Compound  Space group  Theory  Remark  Enthalpy of formation [eV/atom]  measured
Al2LaGe2  P-3m1  WC  doubtful: it includes the strain energy of another functional's geometry  -0.50  -
gamma-molybdenum monocarbide  P-6m2  PBEsol  -  -0.22  formation enthalpy -8.4 kJ/mol (simple hexagonal, 298 K)
VNbC2  P-6m2  PBE  doubtful: it includes the strain energy of another functional's geometry  -0.37  -
Bi2LaSr3  Immm  vdW-DF  doubtful: it includes the strain energy of another functional's geometry  -0.81  -
VWSi  F-43m  PBEsol  -  0.57  -
Zn2CdS3  P3m1  LDA  -  -0.80  -
PdBe5  F-43m  LDA  -  -0.34  -
K4Cl3F  Pm-3m  LAK  doubtful: it includes the strain energy of another functional's geometry  -2.41  -